Computed values

At the HSE06 ΔSCF level, a Si atom (bonded to 1 F at 1.64 Å and 4 O at 1.68 to 1.74 Å; bonded to the added F; 2.4 Å into the amorphous SiO2 from the interface at the Si face (0001) of 4H-SiC) at a regular C-C bond with added F (charge -1; 0.2 Å into the 4H-SiC from the interface at the Si face (0001) of 4H-SiC) in a stack of SiO2 on the polar faces of 4H-SiC (model 4) (remark: atoms' shifts narrowly missed their lab check; one small model of the interface; the passivant doesn't stay bonded at the defect; the frozen core made Si's shifts 12% too large in test molecules) shows a defect-induced shift in the Si 2p binding energy of the same atom of -1.06 eV.